{"formula": "Sn4SbAs2", "sg": "I-42m", "case": "(101) slab, t_film = 15.7 Å", "xc": "HSE12s", "calculated bandgap [eV]": 0.00}
{"formula": "CaY2HfAs4", "sg": "P2/m", "xc": "HSEsol", "density of states within about 0.4 eV of the Fermi energy [states/eV per atom]": 0.104}
{"formula": "Sc5As4Se", "sg": "Immm", "xc": "PBEsol", "average volume per atom [Å³/atom]": 19.8}
{"formula": "InAl4As3Sb2", "sg": "Cm", "xc": "PET-OMat-S+D3(BJ) (machine-learned potential)", "Hill-averaged shear modulus GH [GPa]": 31.12, "modulus of elasticity (Hill average) [GPa]": 79.84, "ν (Hill average)": 0.283, "calculated Vickers hardness (empirical relation) [GPa]": 4.699, "longitudinal sound speed in the polycrystalline material [km/s]": 4.839, "vt (polycrystal) [km/s]": 2.663}